Calculations on a neutral Si antisite on the Au site (site 1 of 3) in Sr$_2$Au$_4$ZnSi$_3$ [P-4m2] (30 atoms per supercell) with r2SCAN yield a mean outward shift of the defect site's first shell of neighbours of -0.046 Å and a largest shift of a host atom of 0.053 Å.
With r2SCAN, we obtain for a neutral Pt antisite on the Si site (site 1 of 2) in ordered TiPtGe$_{0.5}$Si$_{0.5}$ [R3m] (48 atoms per supercell) a mean outward shift of the defect site's first shell of neighbours of 0.148 Å and a largest shift of a host atom of 0.148 Å.